Calculated properties

Task: estimate the r2SCAN+rVV10//rev-vdW-DF2 result for Al(C2H5)3 adsorbed on Al-terminated RuAl(100) precovered with 2.5 Me-amd per nm² (1.61 nm² cell, Me-amd: N,N'-dimethylacetamidinate) (remark: a rough estimate, and no saddle; the path's top lies elsewhere).
Answer: energy to press the molecule through the layer, relative to the gas 0.25 eV

Task: estimate the HSE06 ΔSCF on r2SCAN geometries result for the Sc_Al–N_i center in 2H-AlN (charge -3, atom: N with 5 Al at 1.91 to 2.03 Å, 1 Sc at 2.12 Å and 3 N at 2.28 to 2.33 Å, part of the defect) (remark: such values missed their lab check).
Answer: core-level N 1s binding-energy shift (relative to the perfect crystal) -3.89 eV

Task: estimate the HSE06 ΔSCF on r2SCAN+rVV10 geometries result for a Ga atom (in C2H6GaO; bonded to O and C, and to 2 O of the surface) of the adsorbed product of the step O-GaEt2* + H2O → O-GaEt(OH)* + C2H6 (earlier: GaEt3 binds at O-H and loses Et as C2H6) on hydroxylated β-Ga2O3(010) at a terminal OH coverage of 5.8 nm⁻² and a bridging OH coverage of 5.8 nm⁻² (coverage 0.73 × 10¹⁴ cm⁻²) (remark: its lab check passed, but had no case like this; the product may have lower forms).
Answer: core-level Ga 2p3/2 binding-energy shift (relative to the substrate's own line) 0.30 eV

Task: estimate the r2SCAN+rVV10 result for the reaction Sr-O + H2 → Sr-H + H-O of one molecule with one Sr-O bond in amorphous SrTiO3 (at one 2.59 Å bond picked as typical, with the attacked Sr bonded to 7 O, and the leaving O to 1 Ti and 3 Sr at angles of 89°, 97° and 110° to the bond, in the product) (remark: a learned potential made the glass; other bonds change too; reducing the cations instead may be far more favourable; the attacked bond doesn't fully break).
Answer: distance from the attacked Sr to the leaving O 2.77 Å, distance from the attacked Sr to the molecule's attacking H 2.64 Å, distance from the molecule's attacking H to the transferred H 2.13 Å and distance from the leaving O to the transferred H 1.02 Å

Q: What does rev-vdW-DF2 give for CH3C(CH2)CH3* → CH3C(CH2)CH2* + H* on the Al-terminated NiAl(100) surface?
A: The C-H distance in the transition state (breaking bond) is 1.57 Å, the magnitude of the transition state's imaginary frequency (rigid slab) is 1242 cm-1, the net Bader charge on the adsorbate in the transition state is -2.10 e and the zero-point correction to the forward barrier is -0.18 eV.

Task: estimate the PBEsol on r2SCAN geometries result for a recoiling As atom in InGaAs2 (CuAu-ordered zinc blende structure, bonded to 2 Ga and 2 In, 144-atom cell at 0 K, kicked about 3° off [-1-1-1], 2° from pointing at a bonded neighbour, on a line that passes 0.1 Å from the In atom 2.6 Å ahead, one trajectory after a recoil of 11.9 eV) (remark: not checked against measurements).
Answer: energy stored in the relaxed damage 4.10 eV

Task: estimate the GGA-PBEsol result for the band of the Si-N stretch of NH2 bonded to Si (mixed with the motion of the slab's own bonds; 4 modes per cell) at the reacting site after the step Mo(CO)6 → Mo(CO)5* + CO on β-Si3N4(0001) functionalized with NH2 at 6.0/nm² and NH at 6.0/nm² (supercell cross-section 1.5 nm²) (remark: not checked against measurements; the product may have lower forms).
Answer: infrared intensity (per cell, field normal to the surface) 50 km/mol

Task: estimate the PBEsol ΔSCF on r2SCAN+rVV10 geometries result for a C atom (in C8H20N2Si; bonded to N and 3 C; C-N 1.49 Å, C-C 1.53 Å) of reacted SiH2(NHtBu)2 (split into C8H20N2Si (on Ir) and 2 × H (on Ir)) on bare Ir(111) surface (coverage 0.63 × 10¹⁴ cm⁻²) (remark: not checked against measurements; other products may be lower; a charge-transfer final state, so the main line may lie higher).
Answer: core-level C 1s binding-energy shift (relative to C bonded to N and 3 C in gaseous SiH2(NHtBu)2, after adding the adsorbate-free surface's work function) -0.09 eV

Task: estimate the rev-vdW-DF2 result for the band of the symmetric C-H stretch of CH3 bonded to Si (3 modes per cell) at the reacting site after the step SiMe3(NMe2) → SiMe3* + NMe2* on Mo(110) covered by half a monolayer of O in 3-fold hollow sites with (2×1) periodicity (supercell cross-section 1.1 nm²) (remark: the product may have lower forms).
Answer: mean length of the stretching bonds 1.103 Å

Q: What does r2SCAN-D4//ωB97X-D3(BJ) give for Si(OCH3)4 + SiH3N(CH3)2 → Si(N(CH3)2)(OCH3)3 + SiH3OCH3 (ligand exchange, gas phase) (remark: not checked against measurements)?
A: The transition-state enthalpy at 298 K (relative to the separated reactants, singlet path, step 2 of 2) is 28.3 kJ/mol.

Q: What does optB88-vdW on rev-vdW-DF2 geometries give for an ordered monolayer of the carboxylic acid C7H6O2 (R-COOH → RCOO* + ½ H2, R = phenyl) on clean copper (110) surface (coverage 3.72 molecules nm⁻², 1 per surface cell) (remark: this kind of calculation missed its lab check; such changes were mostly too negative; noisy by about 0.05 eV; a thicker slab binds a little more weakly)?
A: The change in work function on coating is -0.49 eV.

Q: What does LDA on r2SCAN+rVV10 geometries give for the 4-cation-layer rutile (P42/mnm) SnO2(110) slab in vacuum (2×1 cell, 1 × (O → 2 Cl) on each face, 43 Å² cell) (remark: not checked against measurements)?
A: The surface energy (mean of both faces, relative to the crystal and free HCl and H2O at 0 K) is 0.49 J/m², the energy relative to the bulk rutile (P42/mnm) phase and free HCl and H2O at 0 K is 165.2 meV per cation, the energy change from the bare film (per O replaced by 2 Cl, taking up HCl and giving off H2O, negative if favorable) is -2.289 eV and the magnitude of the difference between its faces' vacuum levels is 0.00 eV.

Q: What does LAK on r2SCAN geometries give for a Zn atom (neighbours O at 1.92, 1.97, 2.03, 2.10 and 2.37 Å; nearest metal Zn at 3.00 Å; 4.25 Å from the defect) at an O vacancy with two H 3.8 and 4.0 Å away (charge +1; as unbonded H and H on metal; the missing O was bonded to 3 Ga; the metals nearest to the vacant site are Ga at 1.7 Å, Ga at 2.1 Å, Ga at 2.5 Å, Ga at 3.0 Å and Ga at 3.4 Å) in a-Ga-Zn-O (cation ratio Ga:Zn = 5:1) (remark: a learned potential made the glass; the isotropic part lacks core polarization; this form is never the stable one in HSE06)?
A: The isotropic ⁶⁷Zn hyperfine coupling is 6.0 MHz, the principal ⁶⁷Zn hyperfine value (smallest in size) is 5.3 MHz, the principal ⁶⁷Zn hyperfine value (middle in size) is 5.6 MHz and the principal ⁶⁷Zn hyperfine value (largest in size) is 7.1 MHz.

Task: estimate the one-shot HSE06 on r2SCAN+rVV10 orbitals and geometries result for a free-standing (201) film of 8 cation layers cut from antipolar orthorhombic (Pbca) HfO2 (indexed on a 10.0 × 5.2 × 5.0 Å cell, with 3 H2O taken up on each face per 74 Å² cell) (remark: this method missed its lab check; sensitive to the arrangement of H; the k-mesh can miss a band edge).
Answer: ionisation energy (from the bulk band edge, face with the higher vacuum level) 8.14 eV and ionisation energy (from the bulk band edge, face with the lower vacuum level) 7.77 eV

Task: estimate the DD-r2SCAN result for the Al_Zn–O_i center in monoclinic ZnGaInO4 (P2/m, monoclinic) (cation-ordered cell, M = 0 μB at charge +1, M = 1 μB at charge 0, metastable structure in charge state +1) (remark: one charge is never the lowest (negative U)).
Answer: transition level above valence band (+1/0) 2.44 eV and transition level below conduction band (+1/0) 1.64 eV

Task: estimate the RPBE//r2SCAN+rVV10 result for the reaction BH2* → BH* + H* (decomposition of an adsorbed fragment; the group's H moves to a surface Si atom that is three or more bonds from its site, and its B atom bonds to a surface Si atom that is two bonds from its site) at two neighbouring rebonded atoms at a step's foot (Si-BH2 and Si-H) on (001)-oriented silicon with an otherwise bare 2×1 surface and rebonded SB step edges (periodic surface cell, 4.73 nm²) (remark: not checked against measurements; a bare dimer is flat rather than buckled in some state; its electronic state is in doubt; the steps were kept buckled, though a level form with spins is lower in some methods; the surface rearranged as it relaxed).
Answer: reaction energy -0.25 eV

Q: What does DFT-LDA give for an antiparallel bilayer of CdI2-structured CaBr2 translating from AbC AcB to AbC BaC stacking (stacking listed bottom to top, anions in uppercase) (remark: not checked against measurements)?
A: The lattice constant (fixed at the lone layer's) is 4.115 Å, the change in the electrostatic potential step (vacuum above minus below) is 82.8 mV, the switchable 2D polarization (half the magnitude of the change in the vertical dipole per area) is 0.367 pC/m, the sliding barrier is 14.69 meV per unit cell, the sliding barrier per area is 1.002 meV/Å² and the peak interlayer shear stress is 220 MPa.

Q: What does LAK on r2SCAN geometries give for MgZnO2 (Pmc21) with Nb on 6.25% of the Mg sites (1.3×10²¹ cm⁻³) (ordered alloy, periodic array of neutral dopants, at the undoped r2SCAN lattice, no spin-orbit coupling) (remark: not checked against measurements)?
A: The computed band gap of the undoped host is 2.852 eV.

Q: What does r2SCAN meta-GGA give for interstitial N at the coincidence interface of Si-terminated CoSi2(111) with β-Si3N4(0001) (areal solute density 1/0.49 nm⁻², commensurate 4:1 surface cells, θ = 0°, ε(Si3N4) = -1.2%, -1.2%) (remark: not checked against measurements; an idealized interface, with no sites tried inside the Si3N4; depends on the coverage, as the cell is narrow)?
A: The segregation energy from its most stable form, which pushes one Co off its site into an interstice, in bulk CoSi2 (negative if bound) (most stable site) is -1.71 eV.

Q: What does ωB97X-D3(BJ) give for the gas-phase abstraction Ti(N(CH3)2)2Cl2 + SiH3 → Ti(N(CH3)2)2Cl + SiH3Cl?
A: The activation entropy at 298 K and 1 bar (from separated reactants, doublet path) is -168.0 J/(mol K) and the zero-point contribution to the activation enthalpy (from separated reactants, doublet path) is 9.5 kJ/mol.

Q: What does r2SCAN+rVV10 give for Si2Cl6 on the fluorinated (111) surface of bixbyite Y2O3 carrying 3.1 bridging F atoms per nm² (non-dissociative adsorption, θ = 0.52 nm⁻²) (remark: at best metastable, as a reacted form is lower in r2SCAN+rVV10)?
A: The shortest bond from adsorbate Cl to surface Y is 2.79 Å, the shortest bond from adsorbate Si to surface O is 1.64 Å, the largest change in Si-Cl bond length on adsorption is 0.277 Å and the largest change in Si-Si bond length on adsorption is 0.092 Å.

Q: What does PBE0-D3(BJ)/SMD//B3LYP-D4 give for the process SiH3(CH3) + H2O2 → SiH2(OH)(CH3) + H2O in the aqueous phase (un-ionized molecules at 1 M in pure water, without explicit solvation) (remark: checked against only a few measurements)?
A: The Gibbs energy of reaction at 25 °C is -416.5 kJ/mol.

Task: estimate the r2SCAN on r2SCAN+rVV10 geometries result for an O atom (in CO; bonded to C; one of 2 alike) of the adsorbed product of the step Co(C5H5)(CO)* → Co(C5H5)* + CO* (earlier: CoCp(CO)2 dissociates at its bond to CO) on bare Rh(111) surface (coverage 1.01 × 10¹⁴ cm⁻²) (remark: may be in another magnetic state; the product may have lower forms).
Answer: Bader charge of O (ground state) -1.11 e, Bader charge of O (with the core hole, counting its charge) -0.73 e and adsorbate's gain of Bader electrons with the core hole (which overstates the charge transfer) 0.91

Q: What does RPBE give for In diffusion along the Rh(111)/Ti-terminated TiN(111) coincidence interface (periodic interface cell with 16:13 surface cells, 13.9° between the lattices, TiN strain -0.4% × -0.4%) (remark: the same calculation in r2SCAN missed its lab check; an idealized interface)?
A: The energy of the substitutional In above the most stable state of In there is 0.00 eV.